Computed values

Formula, Space group, System, Theory, Result
Ca6ZrO8, Fm-3m, -, r2SCAN meta-GGA, lattice thermal conductivity in its best direction at 300 K by the Boltzmann equation in r2SCAN 7.47 W/(m K)
LuNiZnSi2, "I-4m2, tetragonal", "(112) facet, no spin", r2SCAN meta-GGA, surface energy 1.43 J/m²
K2AgAu2, "Imm2, orthorhombic", -, r²SCAN+rVV10, bulk modulus 38 GPa
spinel MgRh2O4, "Fd-3m, cubic", "temperature: 300, mass of: Rh, mass: 27.0", "Boltzmann equation in r²SCAN, with Rh's mass set to 27", "share of the lattice thermal conductivity that is tunnelling between modes at 300 K by the Boltzmann equation in r2SCAN, with one element's mass changed 1.29 %; share of the heat-carrying phonons' scattering that is by four-phonon collisions at 300 K by the Boltzmann equation in r2SCAN, with one element's mass changed 2.5 %; free path beyond which half of the heat is carried at 300 K by the Boltzmann equation in r2SCAN, with one element's mass changed 129.1 nm; lattice thermal conductivity along a at 300 K by the Boltzmann equation in r2SCAN, with one element's mass changed 55.12 W/(m K); lattice thermal conductivity along b at 300 K by the Boltzmann equation in r2SCAN, with one element's mass changed 55.12 W/(m K); lattice thermal conductivity along c at 300 K by the Boltzmann equation in r2SCAN, with one element's mass changed 55.12 W/(m K)"